ωB97M-V//ωB97X-D3(BJ) gives the dissociation of gaseous SbClBr⁺ into SbBr and Cl⁺ (remark: not checked against measurements) an E_diss at 0 K of 7.94 eV. ωB97M-V//ωB97X-D3(BJ) predicts that the gas-phase dissociation MoCl(CO)5⁺ → Mo(CO)5 + Cl⁺ (remark: not checked against measurements; far from the other functionals) has an E_diss at 0 K of 8.15 eV. ωB97M-V//ωB97X-D3(BJ) gives the gas-phase dissociation tBuF⁺ → tBu⁺ + F (parent molecule: tert-butyl fluoride) (remark: not checked against measurements) an E_diss at 0 K of 1.21 eV. ωB97M-V//ωB97X-D3(BJ) gives the gas-phase dissociation BCl3(OH2)⁺ → BCl2(OH2) + Cl⁺ (remark: not checked against measurements) an E_diss at 0 K of 7.85 eV. ωB97M-V//ωB97X-D3(BJ) predicts that the gas-phase dissociation IrF3Cl⁻ → IrF2Cl⁻ + F (remark: not checked against measurements; a ground state's spin is unsure) has an E_diss at 0 K of 4.64 eV. ωB97M-V//ωB97X-D3(BJ) gives the gas-phase dissociation V(O)H⁻ → VO + H⁻ (remark: not checked against measurements) an E_diss at 0 K of 3.05 eV. ωB97M-V//ωB97X-D3(BJ) predicts that the gas-phase dissociation RuCpCl(CO)2⁺ → RuCpCl(CO)⁺ + CO (remark: not checked against measurements) has an E_diss at 0 K of 1.38 eV. ωB97M-V//ωB97X-D3(BJ) predicts that the gas-phase dissociation Ni(CO)2(PMe3)⁻ → Ni(CO)2⁻ + PMe3 (remark: not checked against measurements; the double hybrid and the other functionals disagree) has an E_diss at 0 K of 1.27 eV. ωB97M-V//ωB97X-D3(BJ) predicts that the gas-phase dissociation TiCp(NH2)⁺ → Ti(NH2) + Cp⁺ (remark: not checked against measurements; unsure, as CCSD(T) disagrees) has an E_diss at 0 K of 6.70 eV. ωB97M-V//ωB97X-D3(BJ) predicts that the gas-phase dissociation Ta(OEt)2⁺ → Ta(OEt) + OEt⁺ (rearranged) (remark: not checked against measurements; a ground state's spin is unsure; spin-contaminated) has an E_diss at 0 K of 5.14 eV. ωB97M-V//ωB97X-D3(BJ) predicts that the fragmentation of gaseous GeH₂FCl⁺ to GeH₂F⁺ and a neutral Cl atom (remark: not checked against measurements) has an E_diss at 0 K of 0.93 eV. ωB97M-V//ωB97X-D3(BJ) gives the fragmentation of gaseous ReOF₄⁺ to ReF₄⁺ and a neutral O atom (remark: not checked against measurements) an E_diss at 0 K of 5.21 eV.